Calculated properties

1. Au3Cd (Pm-3m): DFT (PBEsol) phonon-limited resistivity at 300 K along the best direction 5.76 μΩ cm, ratio of the highest to the lowest resistivity by direction 1.00, phonon-limited resistivity at 77 K by Ziman's formula 1.30 μΩ cm, rise of the phonon-limited resistivity with temperature at 300 K 0.34 % per K, Drude lifetime of the electrons at 300 K 12.3 fs, plasma energy in PBEsol 8.32 eV